Q: What does RPBE on rescaled r²SCAN geometries give for an excess sulfur atom in a-Ti<sub>37</sub>Al<sub>27</sub>C<sub>36</sub> (in one cell, at the highest saddle of the easiest endless path, with nearby atoms Al 2.39, Al 2.41, Ti 2.45, Ti 2.45, Ti 2.55, Al 2.74 Å away, without zero-point energy) (remark: not checked against measurements; a most stable site has a host atom moved to another place, and a lower one may have been missed; for H in metallic glasses such barriers are mostly above the measured ones; a learned potential made the glass)?
A: The diffusion energy barrier is 1.53 eV.

Q: What does RPBE on rescaled r²SCAN geometries give for an excess chlorine atom in a-Ru<sub>37</sub>Ta<sub>37</sub>N<sub>26</sub> (in one cell, at the highest saddle of the easiest endless path, with nearby atoms Ru 2.25, Ru 2.26, Ru 2.33, Ru 2.37, Ru 2.44, Ta 2.47 Å away, without zero-point energy) (remark: not checked against measurements; a site's energy may be too low, if the glass itself settled; a most stable site has a host atom moved to another place, and a lower one may have been missed; an unconverged hop may be higher; for H in metallic glasses such barriers are mostly above the measured ones; a learned potential made the glass)?
A: The diffusion energy barrier is 3.23 eV.

Task: estimate the RPBE on rescaled r²SCAN geometries result for an excess chlorine atom in a-Ti<sub>35</sub>Si<sub>22</sub>N<sub>43</sub> (in one cell, at the highest saddle of the easiest endless path, with nearby atoms Ti 2.37, Ti 2.38, N 2.42, N 2.42, Ti 2.44, N 2.49, Ti 2.55 Å away, without zero-point energy) (remark: not checked against measurements; a site's energy may be too low, if the glass itself settled; a most stable site has a host atom moved to another place, and a lower one may have been missed; for H in metallic glasses such barriers are mostly above the measured ones; a learned potential made the glass).
Answer: diffusion energy barrier 3.85 eV

Task: estimate the DFT (r2SCAN) result for an excess chlorine atom in a-Ir<sub>45</sub>Ta<sub>55</sub> (in one cell, at the highest saddle of the easiest endless path, with nearby atoms Ta 2.35, Ir 2.38, Ta 2.38, Ta 2.39, Ir 2.50, Ta 2.91 Å away, without zero-point energy) (remark: not checked against measurements; a most stable site has a host atom moved to another place, and a lower one may have been missed; for H in metallic glasses such barriers are mostly above the measured ones; a learned potential made the glass).
Answer: diffusion energy barrier 2.05 eV

Q: What does RPBE on rescaled r²SCAN geometries give for an excess oxygen atom in a-Ru<sub>80</sub>P<sub>20</sub> (mean across simulation boxes, uncorrected for zero-point motion) (remark: not checked against measurements; a most stable site has a host atom moved to another place, and a lower one may have been missed; for H in metallic glasses such barriers are mostly above the measured ones; a learned potential made the glass)?
A: The diffusion energy barrier is 1.33 eV.

Task: estimate the DFT (r2SCAN) result for an excess helium atom in a-Ta<sub>2</sub>N (mean across simulation boxes, uncorrected for zero-point motion) (remark: not checked against measurements; a cell of the glass isn't fully settled; the settled glass's own saddles weren't calculated, which makes the barrier unsure; a most stable site has a host atom moved to another place, and a lower one may have been missed; one hop may have a higher saddle; for H in metallic glasses such barriers are mostly above the measured ones; a learned potential made the glass).
Answer: diffusion energy barrier 2.78 eV

Q: What does DFT (r2SCAN) give for an extra F atom in amorphous Ti47N33O20 (in one cell, at the highest saddle of the easiest endless path, with nearby atoms Ti 1.93, Ti 1.98, Ti 2.41 Å away, without zero-point energy) (remark: not checked against measurements; a site's energy may be too low, if the glass itself settled; a most stable site has a host atom moved to another place, and a lower one may have been missed; for H in metallic glasses such barriers are mostly above the measured ones; a learned potential made the glass)?
A: The diffusion energy barrier is 2.43 eV.

Task: estimate the PBEsol on rescaled r²SCAN geometries result for an excess sulfur atom in a-Ta<sub>4</sub>N<sub>5</sub> (mean across simulation boxes, uncorrected for zero-point motion) (remark: not checked against measurements; a most stable site has a host atom moved to another place, and a lower one may have been missed; a site's energy may be too low, if the glass itself settled; leaves out a cell with no converged saddle; for H in metallic glasses such barriers are mostly above the measured ones; a learned potential made the glass).
Answer: diffusion energy barrier 3.95 eV